Q: What does HISS give for the (100) surface of Nb$_2$MnSi$_2$ (P4/mbm) (12.6 Å thick) (remark: not the ground state)?
A: The vacuum work function is 3.80 eV.

Q: What does r2SCAN meta-GGA give for HfZr$_2$Ag (P4/mmm)?
A: The density of states within about 0.2 eV of the Fermi energy is 0.727 states/eV per atom.

Q: What does r²SCAN+SOC give for the (11-20) surface of Au$_2$Sb (P6$_3$/mmc) (8.3 Å thick) (remark: doubtful: it includes the strain energy of another functional's geometry)?
A: The γ$_{surf}$ is 0.81 J/m2.

Q: What does r2SCAN meta-GGA give for a substitutional lead impurity at the zirconium site (site 2 of 2) in Zr$_3$SiO (Cmcm) (5.56% Pb-doped)?
A: The density of states within about 0.4 eV of the Fermi energy is 0.434 states/eV per atom.

Task: estimate the r2SCAN meta-GGA result for neutral scandium on the zinc site in ScZrZn$_2$ (P4/mmm) (supercell of 32 atoms) (remark: doubtful: the result may have an error that comes from the set-up or the analysis).
Answer: average nearest-neighbor outward relaxation at the defect site 0.008 Å

Task: estimate the r²SCAN+D3(BJ)+SOC result for Ag substituting for Au (3-fold site) in Sr3Au4Al2 (C2/m) (1 in 12).
Answer: density of states within about 0.4 eV of the Fermi energy 0.501 states/eV per atom

Task: estimate the PET-MAD-S 1.6 (machine-learned potential) result for Mo$_3$Al$_4$ (I4/mmm).
Answer: average volume per atom 15.2 Å3/atom

Task: estimate the AM05 result for Li2SOH2 (Pmn21) (remark: doubtful: it relaxed to a cell whose proportions differ from the given one's by over 8%).
Answer: heat of formation -1.16 eV per atom

Task: estimate the SCAN+rVV10 result for Al3BN2P2 (P3m1) (remark: doubtful: it includes the strain energy of another functional's geometry).
Answer: heat of formation -0.84 eV per atom

Task: estimate the DFT-LDA result for HfTi$_2$Zn$_3$ (P4/mmm) (remark: doubtful: it includes the strain energy of another functional's geometry).
Answer: heat of formation -0.21 eV per atom

Task: estimate the r2SCAN meta-GGA result for a thin (110)-oriented layer of ScPtSn (slab thickness of about 9 Å).
Answer: density of states within about 0.2 eV of the Fermi energy 0.666 states/eV per atom

Task: estimate the MS0 result for the (100) surface of Cr2As (P4/nmm) (7.0 Å film) (remark: doubtful: it includes the strain energy of another functional's geometry).
Answer: γ$_{surf}$ 1.54 J/m2